Computed values

HSE06 run on SbAsO4 in P21/c finished: calculated Eg = 4.34 eV
r2SCAN+rVV10 (on a learned potential's structures, which DFT didn't relax again where its forces were small, with any size correction from that potential's own relaxations) run on tetragonal YSn2O3Cl in P4/nmm finished: migration energy for vacancy-mediated O diffusion along the most favorable pathway = 0.36 eV
r2SCAN run on tetragonal Mo11Re2Ge2 in I4/mmm finished: magnetic moment = 0.00 Bohr magnetons per atom
r2SCAN+U run on rhombohedral CaNi3O6 in R-3 finished: formation energy from the elements = -1.42 eV atom⁻¹
PBEsol against the same mixture relaxed again run on Fe7Ni8Ge8 in F-43m, compare: mixture finished: PBEsol decomposition energy ΔE_decomp (compound minus competing-phase mixture) = 242 meV atom⁻¹
r2SCAN run on orthorhombic RaIrAl4 in Pmma finished: modulus of rigidity (G) = 38 GPa, Young's modulus (Y) = 95 GPa
RPBE run on monoclinic CsCu2Sb(001) surface in C2/m finished: RPBE adsorption energy of OH = -1.41 eV
r2SCAN run on CaSn3O7 in P-1 finished: formation energy from the elements = -2.06 eV atom⁻¹
r2SCAN run on monoclinic RbNaSnGeO5(001) surface in P2_1/c, another cut finished: surface formation energy = 0.44 J m-2
r2SCAN run on cubic Ir16Si31 in I-43m finished: formation energy from the elements = -0.52 eV atom⁻¹
r2SCAN run on rhombohedral Pt5Ag10Sn in R-3m finished: calculated Eg = 0.00 eV
r2SCAN+rVV10 run on orthorhombic AgAlTeS in I2_12_12_1 finished: calculated lowest direct bandgap = 1.66 eV
the study of doping limits (r2SCAN, against HSE06's band edges) run on tetragonal RbIn4As3Te2 in P-4m2 finished: p-type dopability limit above the valence band edge = 0.08 eV, n-type doping limit below the CBM = -0.85 eV
r2SCAN run on hexagonal NaTlF4 in P6_3mc finished: theoretical density = 6.17 g/cm^3, ΔE vs. competing phases = 30 meV atom⁻¹, atomisation energy per atom = 3.46 eV atom⁻¹
HSE06+MBD-FI (on r2SCAN+rVV10's structures) run on rhombohedral BeSO4 in R-3, scheme: MBD-FI, parts: layers finished: exfoliation energy at the HSE06+MBD-FI level = 10.7 meV/Å^2
r2SCAN run on CsNb5O13 in C2/m finished: calculated lowest direct bandgap = 2.34 eV
r2SCAN run on CoNi in R-3m, (0001) surface finished: surface formation energy = 2.00 J m-2
r2SCAN run on Ca3AsTe in I4/mmm finished: volume = 29.4 Å^3/atom
r2SCAN+rVV10 run on trigonal ZnAlSe2(0001) surface in P-3m1 finished: valence band maximum below the vacuum level = 4.89 eV
HSE06 run on tetragonal K5SbH3I in P4mm finished: calculated lowest direct bandgap = 2.39 eV, calculated energy gap including spin-orbit interaction = 2.22 eV
r2SCAN run on KNaSr2Ti2Ta2N8 in P4/nmm finished: formation energy from the elements = -1.30 eV atom⁻¹
r2SCAN+U+rVV10 run on monoclinic Cu5O4Cl in P2_1/m finished: K0 = 103 GPa
r2SCAN run on orthorhombic ordered ZnSe0.5S0.5 in Pna2_1 finished: K0 = 71 GPa
r2SCAN+rVV10 run on orthorhombic Ba2Ir9Al9 in Amm2 finished: volume = 16.5 Å^3/atom